Calculated properties

Within r2SCAN + SOC, tantala (Cm, monoclinic) is found to have a valence spin splitting of 5 meV and a conduction spin splitting of 62 meV. Within r2SCAN, Zn2PtO4 (Imma) is found to have an electrons per atom (filled shells, Zn 3d) of 9.9, a band centre from the valence band top (filled shells, Zn 3d) of -5.31 eV, an electrons per atom (filled shells, Pt 5d) of 7.6, a band centre from the valence band top (filled shells, Pt 5d) of -4.25 eV, an electrons per atom (filled shells, O 2p) of 5.1 and a band centre from the valence band top (filled shells, O 2p) of -4.30 eV. Within HSE06, C$_{15}$H$_{11}$ClO$_{2}$ (P2$_{1}$, monoclinic) is found to have a computed least direct gap of 4.93 eV and a computed band gap with spin-orbit coupling of 4.91 eV. Within r2SCAN+U, Tl$_{4}$MgNi$_{4}$O$_{12}$ (P1, triclinic) is found to have a nearest neighbours (Ni–O) of 1.85 Å, a nearest neighbours (Mg–O) of 1.95 Å and a nearest neighbours (Tl–O) of 2.13 Å. Within r2SCAN, Ta$_{5}$Mo$_{4}$Pt (P4/mmm, tetragonal) is found to have a reflectance (450 nm) of 52 %, a reflectance (550 nm) of 56 %, a reflectance (633 nm) of 60 % and a reflectance (650 nm) of 61 %. Within r2SCAN+U, Fe8O9 (P-1) is found to have an elastic constant (C45) of 1.3 GPa, an elastic constant (C46) of -2.7 GPa and an elastic constant (C56) of 0.4 GPa. CrFeP (Pnma) was studied in r2SCAN, where its hole mass (along a) equals 2.0 m_e, its hole mass (along b) equals 2.3 m_e and its hole mass (along c) equals 4.2 m_e. Within r2SCAN, Er$_{3}$Rh$_{3}$Ga$_{8}$ (Immm, orthorhombic) is found to have a states at the Fermi level of 0.51 per eV per atom.